DFT results

Compound	Symmetry	Case	Method	Result
InAlN<sub>2</sub>	#122	(110) surface, 10.0 Å film	PBE+rVV10L	EA 4.4 eV
Ti2O3	R-3c	(0001) surface, 11.5 Å film	DFT-LDA	average nearest-neighbor distance 1.926 Å; slab thickness between the outermost nuclei 10.19 Å; separation of the closest pair of atoms 1.808 Å